First-principles data

| Formula | Space group | Case | Theory | Remark | Threshold displacement energy for any permanent damage [eV] | E_d (Frenkel defect, not necessarily of the primary knock-on atom) [eV] |
|---|---|---|---|---|---|---|
| trisilicon tetranitride | - | knocked-on silicon atom, β-Si₃N₄ structure, PKA coordinated by 4 N, 182-atom supercell, 0 K, recoil direction ~3° from [101̄0] and 51° from the direction to a bonded neighbor, impact parameter 1.1 Å with the Si atom 2.8 Å ahead | r2SCAN molecular dynamics | not checked against measurements | 34.2 | 34.2 |
| carborundum | F4̄3m | knocked-on carbon atom, PKA bonded to 4 Si, 184-atom supercell, 0 K, recoil along [0.17 -1 0.01], 48° from the direction to a bonded neighbor, impact parameter 0.7 Å relative to the C atom 4.3 Å ahead | r2SCAN molecular dynamics | not checked against measurements | 19.7 | 19.7 |
| aluminium nitride | P6₃mc | knocked-on aluminum atom, 192-atom wurtzite supercell at 0 K, primary knock-on atom bound to 4 N, impulse approx. 3° from [112̄0] and 33° from aiming at a bonded neighbour, launch line offset 0.2 Å from the Al atom 3.1 Å ahead | r2SCAN molecular dynamics | not checked against measurements | 59.0 | 59.0 |
| aluminum(III) oxide | - | knocked-on oxygen atom, corundum phase, 190 atoms, 0 K, recoil atom 4-fold coordinated by Al, initial velocity at ≈3° to [101̄0] and 39° to the vector toward a coordinating atom, along a line passing 0.2 Å from the O atom 2.9 Å in front | r2SCAN molecular dynamics | this method missed its lab check in oxides | 53.8 | 53.8 |